Simulation summary

clean (101)-oriented anatase-type TiO2 surface, surface Ti atom (bonded to 5 O, and to Cl of the adsorbate; 0.8 Å below the adsorbate-free surface's top heavy atom; one of 3 alike) beside intact adsorbed TiCl4, adsorbate coverage of 0.86 per nm²
functional: r²SCAN ΔSCF on r²SCAN+rVV10 geometries
remark: its lab check passed, but had no case like this; its calibration, in a metal, may not carry over; less sure, as electrons probably drifted into a level that the hole pulls down; less sure for a transition metal in a compound
E_B(Ti 2p3/2) (adsorbate-free surface E_vac = 0, calibrated to one experimental line): 463.37 eV

pristine C54 TiSi2(001), surface Ti atom (bonded to 7 Si, and to O and C of the adsorbate; level with the adsorbate-free surface's top heavy atom) beside reacted Mo(CO)6 (split into C6MoO5 (on Si and Ti) and O (on Si and Ti)), adsorbate coverage of 0.64 per nm²
functional: r²SCAN ΔSCF on r²SCAN+rVV10 geometries
remark: its lab check passed, but had no case like this; the thin slab distorts; the surface is metastable, as it has a lower form; its calibration, in a metal, may not carry over; other products may be lower
BE(Ti 2p3/2) relative to the Fermi edge with single-line experimental calibration: 454.03 eV

amorphous HfO2 between TiN(001) electrodes, Ti atom (bonded to 6 N at 2.08 to 2.37 Å; bonded to the added N; in the electrode's outer plane) at N on O's site (2.4 Å into the amorphous HfO2 from the electrode's outer plane) in a stack
functional: r²SCAN ΔSCF
remark: atoms' shifts narrowly missed their lab check; one small model of the interface; the stack has a lower, rebuilt form; includes a wider rearrangement of the stack
Ti 2p3/2 XPS peak position in binding energy (E_F = 0, calibrated to one measured peak): 455.19 eV
Ti 2p core-level shift relative to the mean binding energy inside the defect-free electrode: 0.01 eV

bare TiN(100), surface Ti atom (bonded to 5 N, and to O of the adsorbate; 0.1 Å below the adsorbate-free surface's top heavy atom; one of 2 alike) beside intact adsorbed RuCpEt(CO)2, coverage 0.86 per nm²
functional: r²SCAN ΔSCF on r²SCAN+rVV10 geometries
remark: its lab check passed, but had no case like this; its calibration, in a metal, may not carry over
BE(Ti 2p3/2) relative to the Fermi edge with single-line experimental calibration: 454.97 eV

bare Ti(0001) surface, surface Ti atom (bonded to 9 Ti, and to Cl of the adsorbate; level with the adsorbate-free surface's top heavy atom; one of 5 alike) beside the adsorbed product of the step MoCl5 → MoCl4* + Cl*, adsorbate coverage of 0.84 per nm²
functional: PBEsol ΔSCF on r²SCAN+rVV10 geometries
remark: its lab check passed, but had no case like this; the product may have lower forms
BE(Ti 2p3/2) relative to the Fermi edge with single-line experimental calibration: 453.69 eV
ΔBE(Ti 2p3/2) vs. the substrate peak: -0.05 eV

TiN(001)/m-ZrO2(010)/TiN(001) stack, Ti atom (bonded to 5 N at 2.08 to 2.14 Å and 1 O at 2.09 Å; bonded to the added O; 2.1 Å into the electrode from the electrode's outer plane) at O on N's site (in the electrode's outer plane) in a stack
functional: LAK ΔSCF on r²SCAN geometries
remark: atoms' shifts narrowly missed their lab check; one small model of the interface; the stack has a lower, rebuilt form; the stack's own moments are left out
Ti 2p3/2 XPS peak position in binding energy (E_F = 0, calibrated to one measured peak): 454.94 eV
Ti 2p core-level shift relative to the mean binding energy inside the defect-free electrode: -0.06 eV

fluorinated (-111) face of monoclinic-phase HfO2 carrying 18.3 fluorine atoms per square nanometer, Ti atom (bonded to 4 Cl, and to 2 F of the surface) of intact adsorbed TiCl4, adsorbate coverage of 0.76 per nm²
functional: r²SCAN ΔSCF on r²SCAN+rVV10 geometries
remark: its lab check passed, but had no case like this; the surface is metastable, as it has a lower form; partly dissociated, with a bond stretched by over 18%; its calibration, in a metal, may not carry over; a bond of the surface opens; less sure for a transition metal in a compound
E_B(Ti 2p3/2) (adsorbate-free surface E_vac = 0, calibrated to one experimental line): 464.81 eV

bare Co(0001) surface, Ti atom (in Cl2Ti; bonded to 2 Cl, and to 4 Co of the surface) of the adsorbed product of the step TiCl3* → TiCl2* + Cl* (earlier: TiCl4 dissociates at its bond to Cl), adsorbate coverage of 1.19 per nm²
functional: r²SCAN ΔSCF on r²SCAN+rVV10 geometries
remark: its lab check passed, but had no case like this; its calibration, in a metal, may not carry over; the product may have lower forms; about the mean of a spin-split line; less sure for a transition metal in a compound
BE(Ti 2p3/2) relative to the Fermi edge with single-line experimental calibration: 453.99 eV